Simulation summary

Task: estimate the r2SCAN meta-GGA result for AlB5N4As2 (space group P3m1, trigonal).
Answer: density of states within about 0.4 eV of the Fermi energy 0.261 states/eV per atom

Task: estimate the LAK result for Si8C5Ge3 (space group Cm, monoclinic) (ε_[001] = +2.4%, uniaxial).
Answer: density of states within about 0.4 eV of the Fermi energy 0.097 states/eV per atom